Simulation summary

formula, symmetry, system, functional, remark, isotropic hyperfine constant a(²⁹Si) [MHz], anisotropic ²⁹Si hyperfine constant b (A∥ = a + 2b) [MHz]
diamond cubic silicon, #227, "Ge_Si–Si_i complex, charge +1, spin 1/2, about Cs symmetry, nucleus: Si with 3 Si at 2.37 to 2.39 Å and 1 Ge at 2.42 Å, 2.8 Å from the atom with the most spin", DD-PBE0 on HSE06 geometries, this charge is never the stable one; the isotropic part lacks core polarization, -88.8, 0.26